Compound & Space group & System & Method & Remark & Result \\
\hline
monoclinic hafnium dioxide & - & Rh incorporated on the Hf sublattice (RhHf), net magnetization 1 μB (q = -4), 0 μB (q = -5) & r²SCAN + one-dimensional multiphonon theory with HSE06 coupling & one charge is never the lowest (negative U); the repulsion is overstated; such values missed their lab check badly, and real capture can be far faster & direct multiphonon capture cross-section at 300 K (electron capture at charge -4) 2e-24 cm² \\
4H-silicon carbide & #186 & carbon–silicon divacancy (VC–VSi), C(k) and Si(k) sites, spin moment 1 μB in the -1 charge state and 0 μB in the -2 charge state, with the -2 state in a metastable geometry & HISS + one-dimensional multiphonon theory with HSE06 coupling & such values missed their lab check badly, and real capture can be far faster & direct multiphonon capture cross-section at 300 K (electron capture at charge -1) 9.7e-19 cm² \\